{"formula": "Hf1 S5 Se1 Sn2", "case": "freestanding sheet, +0.75% biaxial strain in its plane", "xc": "optB88-vdW", "remark": "doubtful", "EA [eV]": 6.1}
{"formula": "Hf3 S1 Se5", "case": "freestanding sheet", "xc": "HSE06@PBE", "EA [eV]": 4.6}
{"formula": "Cd1 O6 Pb5", "case": "freestanding sheet, on the lattice of CdSn5O6", "xc": "DFT-PBEsol", "remark": "doubtful", "EA [eV]": 2.7}
{"formula": "lead selenide (PbSe)", "case": "freestanding sheet, on the lattice of SnSe", "xc": "HSE03", "EA [eV]": 2.9}
{"formula": "Br1 P1 Pb1 Sr1", "case": "freestanding sheet", "xc": "PBE+D3", "remark": "doubtful", "EA [eV]": 4.8}
{"formula": "In6 S2 Se3 Te1", "case": "freestanding sheet", "xc": "HSE06@PBE", "remark": "doubtful", "EA [eV]": 4.2}
{"formula": "Hf1 S2 Se2 Ti1", "case": "freestanding sheet, +3% biaxial strain in its plane", "xc": "DFT-PBE", "remark": "doubtful", "EA [eV]": 5.4}
{"formula": "As4 Br1 Cl1 I2 Se4", "case": "freestanding sheet, +2.25% uniaxial strain along a shortest lattice vector, other dimensions held", "xc": "HSEsol", "remark": "doubtful: the k-points may have missed a band edge, or a crossing of bands", "EA [eV]": 4.1}